Crystal, Case, Method, Remark, Hafnium interstitial or interstitialcy migration barrier in the [1̄01] direction [eV], Hafnium interstitial or interstitialcy migration barrier in the [12̄1] direction [eV]
Hf atom migration along the coincidence-matched Cu(111)/TiN(111) heterointerface with Ti-terminated TiN, "lattices matched 4:3 by surface cells, in-plane rotation 30°, TiN lattice strained to fit by -2.4% and -2.4%", DFT-PBEsol, the same calculation in r2SCAN missed its lab check; an idealized interface; may depend on the cell's width, 2.00, 2.00